Simulation summary

r2SCAN+rVV10 run on CsRb2AuPb3Sn (Pmn2_1, no. 31) finished: net magnetic moment μ = 0.00 μB per atom
r²SCAN run on Ba3Mn3O7 (Cc, no. 9) finished: volume per atom = 15.3 Å³ per atom
r2SCAN+rVV10 run on Ga2TaTe5 (P-1, no. 2) finished: ρ = 6.29 g/cm³, E_hull (compound itself excluded from the hull) = 36 meV/atom, cohesive energy E_c = 3.73 eV per atom, DOS(E_F) = 0.14 per eV per atom
GW (G₀W₀@r2SCAN) run on Nd4Al2O9 (P21/c) (remark: 4f levels left out) finished: computed E_g = 6.26 eV